* clean copper (111) surface, ordered monolayer of the phosphonic acid C11H26NO3P (R-PO(OH)2 → RPO3H* + ½ H2, R = 11-aminoundecyl), areal density 4.55 nm⁻², 1-molecule supercell: BEEF-vdW on rev-vdW-DF2 geometries (remark: not checked against measurements) ΔE$_{rxn}$ per molecule (vs uncoated surface + gas, negative if favourable) -1.45 eV, substrate workfunction (WF) before SAM deposition 4.98 eV